Within PBEsol, a (001) film of PtPd3Ag2 (about 8 Å thick (on the ordered crystal's own axes)) is found to have an E_vac − EF of 4.9 eV.